| compound | symmetry | case | method | remark | result |
|---|---|---|---|---|---|
| Fe4Al3Si | P4/mmm | - | TM | - | D(E) averaged from about 0.4 eV below to about 0.4 eV above EF 0.949 states/eV per atom; spin polarization near the Fermi level -48.59 %; maximum spin magnetic moment on a single atom 0.678 Bohr magnetons |
| HPbSeBr | C2/m, monoclinic | Te atom occupying a Br lattice site (Te(Br)), substitution level 1/6 | SevenNet-l3i5 (machine-learned potential) | doubtful: it includes the strain energy of another functional's geometry | substitution energy E_sub 1.24 eV |
| Nb2W6Mo3 | C2/m | (100) surface, 14.2 Å film | BEEF-vdW | - | D(E) averaged from about 0.2 eV below to about 0.2 eV above EF 0.663 states/eV per atom |
| RhZn₇ | Fm3̄m, cubic | neutral antisite Rh on the Zn sublattice (Rh(Zn)) (next to 12 Zn), 32-atom supercell, Rh-rich conditions | r2SCAN+D3(BJ)-ATM | - | defect formation enthalpy ΔHf -1.47 eV |
| Ba2SrMg | P4/mmm | - | r2SCAN+SOC | - | average volume per atom 52.3 A^3/atom |
| YScIrNi | F4̄3m, cubic | neutral antisite Ir on the Ni sublattice (Ir(Ni)), 32-atom supercell, elemental reference states | r²SCAN | - | defect formation enthalpy ΔHf -1.00 eV |
| BaPt2In | P63/mmc | (10-10) surface, 12.0 Å film | r2SCAN+SOC | - | work function Φ 3.50 eV |
| Ti15FeIn8N8 | P3m1 | - | PBEsol+DMFT | - | largest long-lived d-shell local moment in the paramagnetic state 2.207 Bohr magnetons; largest equal-time local magnetic moment of any d shell 2.549 Bohr magnetons |
| Ti₂TaNbCo₁₂ | P4/mmm, tetragonal | neutral Ti vacancy defect (Vac(Ti)), supercell size: 32 atoms | r²SCAN | - | avg. 1NN radial relaxation around the defect (+ outward, − inward) -0.096 angstrom; maximum host-atom displacement Δr_max 0.100 angstrom |
| NiAs-type BaO | P63/mmc | Br substituting for O, 6.25% Br | HSE06 | doubtful | total magnetic moment per cell 0.250 Bohr magnetons; maximum spin magnetic moment on a single atom 0.004 Bohr magnetons |
| Ba5Ga5Si | P-6m2 | neutral Si interstitial, 33-atom cell | r²SCAN | - | maximum host-atom displacement Δr_max 1.080 angstrom |
| MgZn₅S₃Te₃ | P3m1, trigonal | neutral Zn vacancy defect (Vac(Zn)) (site 4 of 5), supercell size: 36 atoms | MS1 | - | theoretical largest spacing between adjacent energy levels near the Fermi level 0.222 eV; theoretical occupied-unoccupied gap 0.000 eV |
| Ag₂TeI₆ | P3̄1m, trigonal | - | rVV10 | - | lowest zone-center optical phonon frequency (negative if imaginary) 12.05 cm-1 |
| B2 VRu | - | Mo atom occupying a Ru lattice site (Mo(Ru)), substitution level 1/16 | r²SCAN | - | cell length a 2.990 angstrom; ⟨dNN⟩ (dopant site, 8-fold coordination) 2.512 angstrom; ΔV/V (per-atom volumes) 0.387 % |
| Cr₃Se₈ | R3̄, rhombohedral | neutral Se vacancy defect (Vac(Se)) (4-fold site), supercell size: 33 atoms | HSE06 | - | total magnetic moment per cell 26.01 Bohr magnetons; maximum spin magnetic moment on a single atom 3.263 Bohr magnetons |
| YScTa₂O₈ | P2, monoclinic | - | r²SCAN | doubtful | average electron effective mass 1.88 mₑ |